First-principles data

formula & space group & case & theory & remark & activation energy for migration along [001] neglecting zero-point energy [eV] & migration energy E$_{m}$ along [001] including r2SCAN ZPE [eV] \\
\hline
pentatitanium trisilicide & #193 & carbon diffusing interstitially & RPBE on rescaled r2SCAN geometries & not checked against measurements; a lower path may have been missed & 3.27 & 3.24 \\
tantalum disilicide & #180 & hydrogen diffusing interstitially & RPBE on rescaled r2SCAN geometries & not checked against measurements & 0.41 & 0.40 \\